First-principles data

Q: What does GGA-PBEsol give for Hf diffusion along the Σ7 (21-30)[0001] symmetric tilt grain boundary in hcp Ru (remark: the same calculation in r2SCAN missed its lab check)?
A: The migration barrier of the pair of substitutional Hf and a vacancy on Ru sites (along [4-510]) is 3.97 eV and the migration barrier of the Hf interstitial or interstitialcy (along [4-510]) is 4.96 eV.